Computed values

interstitial C near the SiO$_{2}$/4H-SiC interfaces on both polar faces (model 3), 4.9 Å past interface 1 into amorphous SiO$_{2}$ on the 4H-SiC(0001) Si face, bonds to 1 O and 1 Si when charged +2, to 1 O and 2 Si when charged -1 by HISS (remark: one site in one model; a metastable level in HSE06; includes a wider rearrangement of the stack; the defect moves or rebonds away from this site; not converged with the cell's size; its depth differs with its charge; the same calculation in HSE06 missed its lab check) => transition level above valence band of 4H-SiC (+2/+1) 0.60 eV